DFT results

rev-vdW-DF2 gives an extra Ni atom at an interstitial site inside free-standing monolayer InSe (remark: not checked against measurements) a formation enthalpy of the neutral defect with respect to fcc Ni of 0.96 eV.
hybrid DFT (HSE06) gives interstitial H in a-InGaZnO4 at a reduced density of 5.53 g/cm³ (average over 4 sites with 2 In around the site) (remark: a learned potential made the glass; probably too shallow; leaves out levels buried in the valence band) a filled Kohn-Sham defect level of H relative to the conduction band minimum (CBM) in the -1 charge state of -2.17 eV.
DFT-PBEsol predicts that C15 CaPt2 (geometry optimized at the r²SCAN level) has a ρ₀λ figure of merit in the constant-mean-free-path approximation of 10.9 ×10⁻¹⁶ Ω m².
transition-state theory on HSE06-D3(BJ)//r2SCAN+rVV10 predicts that the reaction C6H5S* + H2O → PhSH + OH* at a full inhibitor layer of benzenethiol (bound by PhSH + OH* → C6H5S* + H2O; 4.2 per nm²) on amorphous HfO2 with 6.7 OH/nm² (1.19 nm² supercell, gas pressure 10 Pa) (remark: r2SCAN+rVV10 missed its lab check on layers' densities and losses; a higher saddle may lie on the way; an unconfirmed saddle; one patch of a glass that a learned potential made; the loss may only thin the layer; the top comes before the co-reactant splits; with estimated vibrations) has a log10 of the net rate per site in s⁻¹ at 150 °C, ignoring competing reactions of -2.0, a log10 of the net rate per site in s⁻¹ at 250 °C, ignoring competing reactions of -1.0, a log10 of the net rate per site in s⁻¹ at 350 °C, ignoring competing reactions of -0.3 and a log10 of the net rate per site in s⁻¹ at 450 °C, ignoring competing reactions of 0.3.
CCSD(T)//ωB97X-D3(BJ) gives gas-phase negative ion formation via e⁻ + GaBrI → GaI + Br⁻ (remark: not checked against measurements) a thermodynamic threshold energy at 0 K of -1.67 eV.
DFT (r2SCAN) gives Cu substituting for Si at the (211) twin boundary in C11b MoSi2 (substituting on the most open Si site, one solute atom per 0.85 nm²) (remark: not checked against measurements) an E_seg relative to a substitutional site in bulk MoSi2 (negative if bound) of -1.05 eV.
LAK on r2SCAN geometries gives an O atom (bonded to 3 In at 2.09 to 2.15 Å) in amorphous indium gallium zinc oxide with an atomic ratio of In:Ga:Zn = 3:1:1 (defect-free quenched configuration #3) (remark: such values missed their lab check; a learned potential made the glass) a ¹⁷O quadrupole coupling constant (C_Q) of 3.64 MHz.
r2SCAN+rVV10 on rescaled r2SCAN geometries predicts that a neutral vacancy on the Al sublattice (V_Al) in tetragonal Cu-Al compound CuAl2 (I4/mcm, No. 140) (with pure aluminum as the reservoir for the removed atom) (remark: not checked against measurements) has a formation energy E_f of 1.43 eV.
PBE0-D3(BJ) on r2SCAN+rVV10 geometries gives the reaction Si-N + NH3 → Si-NH2 + H-N of one molecule with one Si-N bond in hydrogenated silicon nitride glass (SiN:H, H atomic fraction 20%) represented by Si44N62H26 (one 1.78 Å bond picked for low TS energy and forming Si–N–Si angles of 107° and 120°, with 1 H and 3 N on the attacked Si and 3 Si on the leaving N) (remark: not checked against measurements; the glass is a bond-switching model) an initial-state energy (molecule next to the bond) referenced to the free gas and the bare glass of 0.25 eV.
r2SCAN+rVV10 gives an N atom (in a molecule with no bond to the surface; bonded to 2 C and Zr; accepting an H bond from O; one of 4 alike) of intact adsorbed Zr(NEtMe)4 on amorphous SiO2 with 4.1 OH per nm² (coverage 0.69 per nm²) (remark: one small patch, and a learned potential made the glass; the surface is metastable, as it has a lower form; at best metastable, as a reacted form is lower) an interatomic distance between bonded N and C atoms of 1.46 Å, an interatomic distance between bonded N and Zr atoms of 2.11 Å, a length of the hydrogen bond accepted from oxygen, measured between H and the acceptor of 1.71 Å and a height z (z = 0 at the top heavy atom of the adsorbate-free surface) of 2.0 Å.
r2SCAN+rVV10 predicts that a C atom (bonded to O, and to N and Si of the surface) of intact adsorbed CO on bare (0001) face of beta-Si3N4 (0.67 nm⁻² coverage) (remark: the surface is metastable, as it has a lower form) has an interatomic distance between bonded C and O atoms of 1.34 Å, a C–N bond length to the surface of 1.33 Å, a C–Si bond length to the surface of 2.17 Å and a height z (z = 0 at the top heavy atom of the adsorbate-free surface) of 0.4 Å.
hybrid DFT (HSE06) predicts that a Zn–Ge defect pair (Zn_Si–Ge_Si) in Si (charge +1, spin 3/2, about C3v symmetry, nucleus: Si with 4 Si at 2.36 Å, 5.92 Å from the atom with the most spin, mean of 3 alike) (remark: the ground state is unsure; probably depends on the cell's size; sensitive to the k-mesh; the isotropic part lacks core polarization) has a ²⁹Si principal hyperfine coupling constant (smallest in magnitude) of -1.16 MHz, a median-magnitude eigenvalue of A(²⁹Si) of -1.20 MHz and a largest-magnitude principal value of the ²⁹Si hyperfine tensor of -6.23 MHz.
r2SCAN-D4//ωB97X-D3(BJ) gives the gas-phase ion-pair dissociation e⁻ + WOF4(AsH3) → WF4(AsH3)⁺ + O⁻ + e⁻ (remark: not checked against measurements) a thermodynamic threshold energy at 0 K of 13.51 eV.
ωB97X-V gives the post-reaction complex of the ligand exchange MoF5 + AlCl3 → MoClF4 + AlCl2F in the gas phase (total electron spin 1/2) a separation of the aluminum and fluorine atoms between which the reaction forms a bond of 1.79 Å and an Al-F Mayer bond order (bond formed by the reaction) of 0.66.
PBE0-D3(BJ)//ωB97X-D3(BJ) predicts that the reaction MoO2ClBr(g) + e⁻ → MoO2Cl⁺(g) + Br(g) + 2e⁻ (remark: not checked against measurements) has a thermodynamic threshold energy at 0 K of 12.96 eV.
r2SCAN+rVV10 predicts that the reaction Hf(NMe2)4 → Hf(NMe2)3* + NMe2* (Hf(NMe2)4 = tetrakis(dimethylamido)hafnium) at a full inhibitor layer of pyrrole (bound by pyrrole → C4H4N* + ½ H2; 4.7 per nm²), less one molecule per cell, on bare W(110) surface (cell footprint 1.48 nm²) (remark: not checked against measurements) has a TS energy relative to separated reactants of 0.44 eV, a ΔE‡ (from the adsorbed state) of 1.62 eV, a shift of the transition-state energy by the inhibitor, inhibited less uninhibited surface, each at its best site of 4.02 eV and a reaction energy with the products still adsorbed, referenced to the separated reactants of 0.08 eV.
binary-encounter-Bethe (BEB) theory on Hartree-Fock orbitals with an ωB97M-V threshold gives gaseous CH2Cl (name: chloromethyl radical) a maximum total electron ionization cross section σ_max of 5.88 Å².
RPBE//rev-vdW-DF2 predicts that the reaction Ni(CH2CHCH2)(Cp)* → Ni(cyclo[CCHCHCHCH])(CH2CHCH2)* + H* on Ni-terminated δ-Ni2Si(100) (axes b < a < c) (remark: this method puts whole depositions too far uphill) has an energy of reaction with all species adsorbed separately of 0.12 eV.
rev-vdW-DF2 gives N/Ti-terminated TiN(100) with adsorbed cyclo-CCHCHCHCHCH (remark: this method missed its lab check) a formation energy ΔE_f with respect to gaseous CH4 and H2 of 6.62 eV.
LAK on r2SCAN geometries predicts that an O atom (neighbours Ga at 1.88 Å (which has 5 O), In at 2.15 Å (6 O), In at 2.18 Å (5 O); 3.52 Å from the defect) at interstitial H (charge -1; as H on metal; nearest metals Zn at 1.8 Å, In at 1.9 Å, Zn at 2.5 Å, In at 2.7 Å and Ga at 3.3 Å) in amorphous indium gallium zinc oxide with an atomic ratio of In:Ga:Zn = 3:1:2 (remark: such values missed their lab check; a learned potential made the glass; usually not the lowest form at this charge; includes a lasting rearrangement of the glass) has a ¹⁷O quadrupole coupling constant (C_Q) of 4.17 MHz and an electric-field-gradient (EFG) asymmetry η of 0.77.
r2SCAN+rVV10//rev-vdW-DF2 gives the formation of Al(CH3O)* and CH3CH(CH2)CH3* from Al(CH3CH(CH2)CH3)(CH3O)* on the Al3Ta(110) surface terminated by aluminum (remark: this method puts whole depositions too far uphill) an energy of reaction with all species adsorbed separately of 1.06 eV.
r2SCAN with HSE06 band edges predicts that interstitial Si in YAG (Y3Al5O12) (Ia-3d) (in the growth that favours it most, with chemical potentials relative to the elements of 0 eV for Si) (remark: a lower state may be missing; not checked against measurements) has an E_f(q = +2, E_F = E_VBM) of -2.49 eV, an E_f(q = +1, E_F = E_VBM) of 3.02 eV and an E_f(q = 0, E_F = E_VBM) of 7.90 eV.
RPBE//rev-vdW-DF2 predicts that the reaction MoO2Cl2* → MoO2Cl* + Cl* on Mo(110) precovered with 3.6 CH3 per nm² (1.12 nm² cell) has a forward activation barrier from the adsorbed reactant of 0.44 eV, a transition-state energy referenced to the vapor-phase reactant of -2.01 eV and a ΔE_a,app (covered − clean), with gas-phase reference states of 0.39 eV.
r2SCAN+rVV10 predicts that a free-standing (001) film of 6 cation layers cut from tetragonal (P42/nmc) Hf0.5Zr0.5O2 (indexed on a 3.6 × 3.6 × 5.2 Å cell, Hf and Zr in alternate planes, bare) (remark: not checked against measurements; the k-mesh can miss a band edge) has an energy from the valence band maximum to the vacuum level (average of both surfaces) of 7.61 eV, a mean electron affinity of the two faces of 3.54 eV and a calculated energy gap (counting any surface states) of 4.07 eV.
PBEsol ΔSCF on HSE06 geometries gives the mean line of the regular Si atoms inside the amorphous SiO2 on the channel's lower face in a stack of (110) silicon with HfO2 over an interlayer of SiO2 (remark: one small model of the interface; the frozen core made Si's shifts 12% too large in test molecules; includes this model's interface dipole) a Si 2p core-level shift with respect to the mean binding energy in the silicon interior of 3.05 eV.
LC-ωPBE-D3(BJ)/SMD//B3LYP-D4 with no outer waters predicts that the aqueous conversion of [Pb(NH2OH)(OH)(H2O)4]⁺ (distorted pentagonal pyramidal, singlet, ligand bound by 1 amine N, protonated at O on N) to [Pb(NH2OH)(OH)(H2O)2]⁺ (seesaw, singlet, ligand bound by 1 amine N, protonated at O on N) (balanced by liquid water; ligand, in any protonation state: hydroxylamine) (remark: not checked against measurements) has a standard free energy change ΔG° at 25 °C of -30.7 kJ mol⁻¹.
ωB97M-V/C-PCM//B3LYP-D4 gives the aqueous cleavage of the Si-Si bond of Si(SiH3)2F-SiH3 (a cluster model of silicon) by OH⁻ (3 further explicit waters, etchant at 1 mol/L, associative path) (remark: this method missed its lab check; the change with temperature is unreliable; rough, as its top isn't a saddle) a log10 k (Eyring, per bond, k in s⁻¹, 80 °C, 1 M etchant) of 9.2.
ωB97M-V//ωB97X-D3(BJ) predicts that the gas-phase dissociation YH(vinyl)2 → Y(vinyl)2 + H (remark: not checked against measurements) has a bond dissociation energy D_0 of 3.20 eV.
DFT (r2SCAN) gives N on C's site next to O on C's site in 4H-SiC (P63mc) (4H polytype, charge +1, on the C site with 4 Si at 1.89 Å) a Bader effective charge of an individual Si atom at a distance of 3.7 Å from the defect center of 2.09 e, a Bader effective charge of an individual C atom at a distance of 3.7 Å from the defect center of -2.74 e, a Bader effective charge of an individual C atom at a distance of 3.8 Å from the defect center of -2.73 e, a 2-atom average of the C net atomic charge (Bader) at 4.1 Å from the defect center of -2.73 e, a Bader effective charge of an individual C atom at a distance of 4.4 Å from the defect center of -2.74 e and a Bader effective charge of an individual C atom at a distance of 4.8 Å from the defect center of -2.67 e.
DFT (r2SCAN) gives an In atom (bonded to 5 O; 3.89 Å from the defect) at an O vacancy holding one H (charge +1; as H on metal; the missing O was bonded to 1 In and 3 Zn; nearest metals Zn at 1.9 Å, Zn at 2.0 Å, Zn at 2.2 Å, In at 2.4 Å and Zn at 3.0 Å) in amorphous oxide of In and Zn in the atomic ratio 1:1 (remark: such values missed their lab check, which had only other elements; a learned potential made the glass) a QCC C_Q for In-115 of 166 MHz and an electric-field-gradient (EFG) asymmetry η of 0.60.
DFT-PBEsol gives L12 ZrRh3 (remark: not checked against measurements) a square of the Drude plasma energy, (ħω_p)² of 37.5 eV².
HSE06 + Boltzmann transport with a constant mean free path predicts that cubic Li-Cd-Pb compound Li2CdPb (Fm-3m, No. 225) (geometry optimized at the r²SCAN level) (remark: not checked against measurements) has an orbital magnetoresistance with the field perpendicular to the current (three-axis average, field × mean free path = 100 T nm) of 1.3 %, an orbital magnetoresistance with the field perpendicular to the current (three-axis average, field × mean free path = 1000 T nm) of 40 %, a longitudinal Lorentz-force magnetoresistance Δρ/ρ_0 (three-axis mean, B × mean free path = 100 T nm) of 0.95 % and a longitudinal Lorentz-force magnetoresistance Δρ/ρ_0 (three-axis mean, B × mean free path = 1000 T nm) of 19 %.